Computed values

Within PBE, thortveitite-type magnesium pyroarsenate is found to have a shortest distance between two atoms of 1.707 Å. The (010) surface of Hf2V2CN3 (space group C2/m) (4.6 Å film) was studied in PET-MAD-S 1.6 (machine-learned potential), where its surface energy equals 3.02 J/m2. Within PBEsol+D3(BJ), a neutral Mg-on-Ge antisite (site 2 of 2) in MgZnGe2O6 (space group R3) (40-atom cell) is found to have a net spin moment of the cell of 2 μB and a largest spin moment on one atom of 0.196 μB. Within SevenNet-l3i5 (machine-learned potential), ordered Cd0.5Zn0.5Se0.5Te0.5 (space group R3m) is found to have a volume of 29.7 Å³/atom. The (010) surface of SnSi3CGe3 (space group Cm) (11.4 Å film) was studied in PBEsol, where its mean distance to the nearest neighbour equals 2.152 Å, its distance between the film's outermost nuclei equals 9.650 Å and its shortest distance between two atoms equals 1.840 Å. Hf5ZrNi3Pt3Ge6 (space group Pmm2) was studied in PBEsol, where its mean electron mass equals 0.58 m_e. Within r2SCAN, Cs2TeBr3Cl3 (space group Fmm2) (remark: doubtful: it includes the strain energy of another functional's geometry) is found to have an energy of formation of -1.46 eV/atom. The (11-20) face of zinc zirconate (space group R3c) (7.9 Å film) was studied in LDA, where its ionization energy equals 6.52 eV. Within mBJ, yttrium scandium aluminum nitride (YScAl2N4) (space group Cmmm) is found to have a hole mass (harmonic mean over directions) of 0.366 m_e. Within PBE+D4, the (010) face of InAl2AsSb2 (space group Cm) (8.7 Å film) is found to have an ionization energy of 4.86 eV. Within r2SCAN, neutral antisite Rh on the Ru sublattice (Rh_Ru) in intermetallic RuRhAl2 (space group P4/mmm) (32-atom cell, from the pure elements) (remark: doubtful: it includes the strain energy of another functional's geometry) is found to have a defect formation energy of -1.10 eV. A neutral Ca-on-Si antisite in CaSi2 (space group P4332) (24-atom cell, Si-rich) was studied in PBE (remark: doubtful), where its defect formation energy equals 2.19 eV.